{"compound": "substrate-free ZrO2 film 6 cation layers thick, cut parallel to the (001) plane of the monoclinic P21/c crystal", "system": "(2×1) surface supercell, unpassivated, 1 Nb_Zr + 1 N_O per 54 Å², dopants in the central layers", "method": "one-shot HSE06 on r²SCAN+rVV10 orbitals and geometries", "remark": "not checked against measurements", "Nb solution energy with monoclinic NbON as source and monoclinic ZrO2 as sink [eV per Nb]": 0.563}
{"compound": "a free-standing (100) film of 6 cation layers cut from polar orthorhombic (Pca21) HfO2", "system": "polar axis c, 1×2 cell, bare, doped with 1 Nb for Hf and 1 N for O per 51 Å² cell, dopants in the outermost cation layer", "method": "LDA on r²SCAN+rVV10 geometries", "remark": "not checked against measurements; the doped film is only metastable", "Nb solution energy with monoclinic NbON as source and monoclinic HfO2 as sink [eV per Nb]": -0.191, "doping-induced change in the vacuum level difference (dopant-side surface minus opposite surface) [eV]": -0.26}